Calculated properties

## an As dangling bond (backed by one Al, one Ga and one In) near the interface of Al2O3 on As-terminated In0.5Ga0.5As(001), 1.1 Å into the In0.5Ga0.5As from interface 1, the upper As-terminated (001) face of In0.5Ga0.5As against Al2O3, total charge 0, reaction: As-H + H′2 → As-H′ + HH′
HISS results
remark: one path at one site in one model; an end point may not be fully relaxed; not checked against measurements
EFS − EIS: 0.00 eV